Simulation summary

Sn3Ge5CSi3 in P3m1
functional: r2SCAN+rVV10
density of states within about 0.4 eV of the Fermi level: 0.073 states/eV per atom